Computed values

Task: estimate the DFT-r2SCAN result for Cd2InLi2Pd2Sn (P-4m2, No. 115).
Answer: real part ε1 of the complex permittivity for 633 nm light -3.6 and imaginary permittivity ε″ at 633 nm 8.3